Computed values

Task: estimate the PBEsol ΔSCF on r²SCAN+rVV10 geometries result for an O atom (in C2F3O2; bonded to C, and to Hf of the surface; one of 2 alike) of reacted CF3COOH (split into C2F3O2 (on Hf) and H (on O)) on bare monoclinic HfO2(-111) (coverage 0.76 per nm²) (remark: its lab check passed, but had no case like this; other products may be lower).
Answer: binding energy E_b of the oxygen 1s level with respect to the vacuum level of the surface without adsorbates (calibrated to one measured line) 537.72 eV and O 1s chemical shift referenced to the substrate's own O 1s line 2.06 eV

Task: estimate the r²SCAN ΔSCF result for O on P's site next to Si on In's site in zinc-blende InP (space group F-43m) (charge +2, atom: Si with 1 O at 1.63 Å and 3 P at 2.30 to 2.35 Å, part of the defect) (remark: such values missed their lab check; one k-point can split like atoms by about 0.3 eV; the frozen core may make Si's shifts 10 to 20% too large).
Answer: Si 2p core-level shift with respect to Si_In in the +1 charge state 0.31 eV, initial-state Si 2p binding-energy shift with respect to the Si_In defect with charge +1 0.02 eV and final-state screening term in ΔE_B(Si 2p) relative to Si_In(q = +1) 0.29 eV

Task: estimate the PBEsol on r²SCAN+rVV10 geometries result for a wurtzite-type Ga0.67Sc0.33N(0001) capacitor with V-terminated VN(111) electrodes at zero bias (8 cation planes thick, ordered alloy with zigzag chains of the rarer cation, rock-salt VN strained to fit the film, single domain) (remark: the same calculation in r2SCAN+rVV10 missed its lab check; an interface reacted; rough, as the potential in the film isn't linear; includes any change in the interface's bonding).
Answer: electron barrier change ΔΦ_n upon polarization switching (away from the electrode minus toward it) -0.02 eV

Q: What does RPBE//r²SCAN+rVV10 give for the reaction CuCl(CO)* + H* (on O) → Cu vacancy holding 1 H + CuCl(CO)(g) at a top Cu atom (originally bonded to 1 O) on clean Cu2O(111) surface (1.24 nm² cell) (remark: not checked against measurements; a state may be metastable; its electronic state is in doubt)?
A: The ΔE_des of the etch product is 0.99 eV.

Task: estimate the r2SCAN meta-GGA result for a nearest-neighbor N_Ge–O_i pair in germanium (at the measured lattice, charge -1, C1 symmetry, atom: the defect's N, with 3 Ge as neighbours).
Answer: Einstein wavenumber ν̃_E in the stiffest direction with the remaining atoms held fixed 643 cm⁻¹, ν̃_E (intermediate-stiffness axis, all other atoms fixed) 556 cm⁻¹ and lowest principal Einstein frequency of the atom with the rest of the lattice held fixed 202 cm⁻¹

Task: estimate the TASK on r²SCAN geometries result for Zn-doped InAlP2 (P-4m2, 3.12% of In sites substituted, 3.4×10²⁰ cm⁻³) (ordered alloy, periodic array of neutral dopants, at the undoped r2SCAN lattice, no spin-orbit coupling) (remark: not checked against measurements).
Answer: number of mobile holes per impurity atom 1

Q: What does BEEF-vdW on rescaled rev-vdW-DF2 geometries give for Hf in place of one Al atom in the top plane of the Al/Ru-terminated RuAl(110) surface (remark: the same calculation in rev-vdW-DF2 missed its lab check on pure metals)?
A: The substitution energy E_sub (Hf on the Al site, elemental solid reference states) is -0.46 eV and the segregation energy ΔE_seg referenced to a like site 4.2 Å beneath the surface (negative values favour this site) is -0.12 eV.

Task: estimate the r²SCAN ΔSCF on r²SCAN+rVV10 geometries result for a surface O atom (bonded to 4 La; 0.7 Å below the adsorbate-free surface's top heavy atom) beside reacted SiHMe3 (split into C3H9Si (on O) and H (on La)) on hexagonal La2O3 with a bare (0001) surface (coverage 0.83 per nm²) (remark: its lab check passed, but had no case like this; other products may be lower; a little less sure, as it converged slowly).
Answer: binding energy E_b of the oxygen 1s level with respect to the vacuum level of the surface without adsorbates (calibrated to one measured line) 533.12 eV

Task: estimate the r2SCAN meta-GGA result for Mo on W's site next to interstitial H in 2H-WS2 (space group P63/mmc) (2H polytype, at the measured lattice, charge +1, Cs symmetry, local vibrational mode: the 5th highest of 5, mostly of atoms other than the defect's H, in a phonon gap) (remark: its lab check passed, but had no case like this).
Answer: wave number within the harmonic approximation 197 cm⁻¹

Q: What does r2SCAN meta-GGA give for a nearest-neighbor Li_Zn–N_Se pair in zinc monoselenide (charge -1, C3v symmetry, atom: the defect's N, with 3 Zn as neighbours) (remark: the cell may be too small)?
A: The Einstein wavenumber ν̃_E in the stiffest direction with the remaining atoms held fixed is 504 cm⁻¹, the ν̃_E (intermediate-stiffness axis, all other atoms fixed) is 504 cm⁻¹ and the lowest principal Einstein frequency of the atom with the rest of the lattice held fixed is 303 cm⁻¹.

Q: What does DD-PBE0 on HSE06 geometries give for a nearest-neighbor Y_Al–H_i pair in α-aluminium oxide (charge 0, spin 1/2, about C1 symmetry, nucleus: O with 3 Al at 1.83 to 1.96 Å, 1 H at 2.00 Å and 1 Y at 2.07 Å, 2.0 Å from the atom with the most spin) (remark: this charge is never the stable one)?
A: The isotropic hyperfine parameter a for ¹⁷O is -48.1 MHz, the anisotropic ¹⁷O hyperfine coupling constant b (A∥ = a + 2b) is -8.34 MHz, the eQV_zz/h at the ¹⁷O nucleus is 3.31 MHz and the integrated spin magnetization in the atom's Voronoi volume is 0.046 electrons.

Task: estimate the GGA-PBEsol result for a nearest-neighbor Sc_B–v_B pair in cubic boron nitride (space group F-43m, No. 216) (in the lowest form on its migration path) (remark: not checked against measurements).
Answer: relaxation volume for q = -3, E_F at the VBM 15.3 Å^3 and ΔV_rel (q = -3, E_F = E_C) 13.9 Å^3

Task: estimate the RPBE result for a Ge dangling bond back-bonded to three Ge atoms near the Al2O3/Ge(001) interface (0.7 Å into the Ge from interface 1, the upper (001) face of Ge against Al2O3, total charge 0, reaction: Ge-H + H′2 → Ge-H′ + HH′) (remark: one path at one site in one model; an end point may not be fully relaxed; more than one step, with one saddle converged; HSE06 and r2SCAN have different tops; not checked against measurements).
Answer: activation energy for the reverse reaction, E_a,r 0.81 eV

Task: estimate the HSE06-D3(BJ)//r²SCAN+rVV10 result for the reaction Ga(NMe2)* + 2 F* → GaF2(NMe2)(g) at the added Ga atom (originally bonded to 6 F) on (01-12) GaF3 with one additional GaF3 unit (2.01 nm² cell) (remark: not checked against measurements; a state may be metastable).
Answer: ΔE_des of the etch product 3.07 eV

Q: What does ωB97X-D3(BJ) give for gaseous LaCl3(NMe3)⁻ (doublet, anion of: trichloro(trimethylamine)lanthanum)?
A: The maximum Hirshfeld spin population ρ_s(Cl) is 0.02 and the Hirshfeld (stockholder) spin population on the trimethylamine ligand is 0.13.

Q: What does rev-vdW-DF2 give for the elementary step *SiFN(CH3)2 → *SiN(CH3)2 + *F on the Si/Ti-terminated (131) facet of TiSi2 (C54 structure, a < b < c)?
A: The TS Si···F distance (bond cleavage) is 2.20 Å, the abs(ν_imag) at the TS, rigid slab is 143 cm⁻¹, the net charge on the adsorbate at the saddle point (Bader partitioning) is -0.70 e and the change in forward activation energy on including zero-point energy is -0.01 eV.

Task: estimate the RPBE//rev-vdW-DF2 result for SiHCl2* on (CH3)3CN-precovered Si-terminated t-MoSi2(112) (2.4 (CH3)3CN per nm²) (1.65 nm² cell) (remark: the same calculation in rev-vdW-DF2 missed its lab check on clean surfaces; the layer rearranges into a higher form than its reference, and a lower one may exist; an adsorbed state may be short-lived; the clean surface's cell may differ in width).
Answer: ΔE_ads relative to the clean surface (positive = weaker adsorption) 1.02 eV

Task: estimate the RPBE result for Mn occupying a Si site at the coincidence-site-lattice Σ5 (310)[001] symmetric tilt boundary in fluorite CoSi2 (one solute atom per 0.89 nm²) (remark: not checked against measurements).
Answer: lowest segregation energy, referenced to a substitutional site in bulk CoSi2 (negative values favour segregation) -0.59 eV

Task: estimate the PBEsol on r²SCAN geometries result for an excess Ni atom dissolved in porous OSG (SiCOH) at two methyl groups per three Si (Fermi level at mid-gap) (remark: not checked against measurements; the glass is a bond-switching model; a higher charge may be more stable).
Answer: q of the most stable charge state 0.00 e

Task: estimate the harmonic transition-state theory on RPBE//rev-vdW-DF2 result for the reaction SiH3CH3* → CH3* + SiH3* on Si-terminated NiSi2(111) precovered with 5.2 CH2CHCH2 per nm² (1.15 nm² cell) (remark: the surface itself rearranges; the layer has a lower arrangement that the search missed; the barrier may be too high, as the path starts above the reactants' lowest state; the layer rearranges into a higher form than its reference, and a lower one may exist; the search may have missed a lower arrangement of the layer).
Answer: log10 of the backward rate constant in site⁻¹ s⁻¹ at 300 °C and unit coverages -14.9

Task: estimate the r2SCAN meta-GGA result for H_i near the Si3N4/GaN interface, both polar faces of GaN (1.0 Å into the amorphous Si3N4 from interface 1, the Ga face, (0001), of GaN against Si3N4, bonded to 1 N at charge +1, bonded to 1 Si at charge -1) (remark: one site in one model; the defect moves or rebonds away from this site; the same calculation in HSE06 missed its lab check).
Answer: Hubbard U of the defect level, U_eff, with q = 0 as the middle charge state -2.96 eV

Q: What does transition-state theory on RPBE//r²SCAN+rVV10 give for the reaction PH3(g) + Cl* → PH2* + HCl(g) (exchange with a surface group; the molecule's H atom bonds to the surface group's Cl atom, and the rest of the molecule stays on the surface) at a surface Ga atom on otherwise clean GaP(110) surface (a neighbouring P bears H, 1.25 nm² cell) (remark: not checked against measurements; the barrier may be largely the molecule's release from another site; the saddle may be that of another motion)?
A: The log_10 r for barrier crossing from the gas phase (r in s⁻¹ per unoccupied site, p = 1 Torr, T = 400 °C) is -5.4, the log_10 r for barrier crossing from the gas phase (r in s⁻¹ per unoccupied site, p = 1 Torr, T = 550 °C) is -3.9, the log_10 r for barrier crossing from the gas phase (r in s⁻¹ per unoccupied site, p = 1 Torr, T = 700 °C) is -2.8, the base-10 log of the elementary-step rate constant, in s⁻¹, from the adsorbed initial state at 400 °C is 2.7, the base-10 log of the elementary-step rate constant, in s⁻¹, from the adsorbed initial state at 550 °C is 4.6 and the base-10 log of the elementary-step rate constant, in s⁻¹, from the adsorbed initial state at 700 °C is 6.0.

Q: What does r2SCAN meta-GGA give for an O vacancy with 2 N in place of 2 O beside it near the interface of orthorhombic Hf0.5Zr0.5O2(100) on amorphous Al2O3 (0.0 Å into the amorphous Al2O3 from interface 1) (remark: one site in one model; a lower structure may be missing; involves a charge at which two N have bonded as N2 or its anion; includes a wider rearrangement of the stack; not checked against measurements)?
A: The passivation reaction energy (negative if exothermic) exchanging atoms with N2 molecules and O2 molecules (Fermi level at mid-gap of orthorhombic Hf0.5Zr0.5O2) is 8.13 eV.

Task: estimate the r²SCAN on r²SCAN+rVV10 geometries result for a surface Cu atom (bonded to 9 Cu, and to Cl and Ta of the adsorbate; 0.1 Å above the adsorbate-free surface's top heavy atom; one of 3 alike) beside the adsorbed product of the step TaCl5 → TaCl4* + Cl* on Cu(111) (clean surface) (coverage 1.14 per nm²) (remark: the product may have lower forms).
Answer: Cu Bader charge (ground state) 0.10 e, Cu Bader charge (core-hole state, incl. hole charge) 0.60 e and max–min spread in initial-state Cu 2p3/2 chemical shifts among like atoms 0.22 eV

Task: estimate the rev-vdW-DF2 result for the cleavage of AlH(CH3)2I* into AlH(CH3)2* and I* on Al/Cu-terminated η2-CuAl(001) (setting with b shortest and a longest) (remark: this method missed its lab check).
Answer: barrier height from the adsorbed reactant to the transition state 0.37 eV

Q: What does HSE06 hybrid DFT give for a nearest-neighbor N_O–Si_Ga pair in monoclinic indium gallium zinc oxide (space group P2/m, No. 10) (with its cations ordered, on the O site with 2 Ga + 2 Zn neighbours at a mean 2.03 Å, net spin 1 μB at charge +1 and 0 μB at charge 0)?
A: The mass-weighted lattice relaxation ΔQ between the +1 and 0 charge states is 4.03 amu^½ Å and the max. atomic displacement, +1/0 is 0.40 Å.

Task: estimate the r2SCAN meta-GGA result for an In atom (bonded to 6 O; 3.61 Å from the defect) at interstitial H (charge +1; as a hydroxyl; nearest metals Zn at 2.6 Å, In at 2.6 Å, In at 2.7 Å, In at 2.7 Å and In at 2.8 Å) in amorphous In-Ga-Zn-O (In:Ga:Zn = 5:1:3) (remark: not checked against measurements; a learned potential made the glass; without the cell's charged background, about 0.2 eV higher per unit of positive charge; with the core hole its sign may differ).
Answer: In 1s binding energy shift in the initial-state approximation, relative to the In mean in the pristine film 0.03 eV and initial-state ΔBE(In 1s) vs. the same atom without the defect -0.07 eV

Task: estimate the r²SCAN on HSE06 geometries result for a nearest-neighbor Hf_Ga–Li_Ga pair in β-gallia (charge 0, spin 1/2, on the Ga site with 6 O at a mean 2.00 Å and the Ga site with 6 O at a mean 2.00 Å, about C1 symmetry, nucleus: O with 2 Ga at 1.80 to 1.81 Å and 1 Li at 1.98 Å, 2.91 Å from the atom with the most spin).
Answer: eQV_zz/h at the ¹⁷O nucleus 4.98 MHz and integrated spin magnetization in the atom's Voronoi volume 0.075 electrons

Task: estimate the DD-RSH-CAM result for Nb on Sb's site in orthorhombic Sb2Se3 (space group Pnma) (on the 4c site with 6 Se neighbours at a mean 2.95 Å) (remark: this charge state isn't settled).
Answer: r_min(Nb–Se), charge state q = -2 2.63 Å, Nb off-site displacement, q = -2 0.13 Å, r_min(Nb–Se), charge state q = -4 2.73 Å and Nb off-site displacement, q = -4 0.63 Å

Q: What does HSE06 hybrid DFT give for an O dangling bond (backed by one Ge) near the interface of GeO2 on Ge(110) (1.6 Å into the amorphous GeO2 from interface 1) (remark: one site in one model; the defect moves or rebonds away from this site; a nearby site is lower; a lower state of another sort isn't counted; its rebonding leaves an atom further out short of a bond; this method missed its lab check)?
A: The (0/-1) charge transition level above the Ge VBM is 0.54 eV.

Q: What does rev-vdW-DF2//r²SCAN+rVV10 give for the etch step (*O)3SiF + HF(g) + HF(g) → (*O)2SiF2 + *OH + HF(g) (HF breaking the Si-O back bond, with a second HF as the proton's relay) on α-SiO2 (quartz) (10-10) with 7.6 vicinal Si–OH per nm² (1.31 nm² cell) (remark: r2SCAN+rVV10 missed its lab check on barriers; a lower path may exist; the reference surface relaxed to a lower form)?
A: The activation energy E_a with respect to the adsorbed reactant state is 2.12 eV, the E(TS) − E(separated reactants) is 0.89 eV and the reverse barrier from the adsorbed products is 0.97 eV.

Task: estimate the r²SCAN ΔSCF on r²SCAN+rVV10 geometries result for a C atom (in CH3; bonded to 3 H, and to Ga of the surface) of reacted GaMe3 (split into C2H6Ga (on As) and CH3 (on Ga)) on clean In0.5Ga0.5As(110) surface (coverage 0.69 per nm²) (remark: its lab check passed, but had no case like this; the alloy is an ordered stand-in; other products may be lower).
Answer: binding energy E_b of the carbon 1s level with respect to the vacuum level of the surface without adsorbates (calibrated to one measured line) 287.94 eV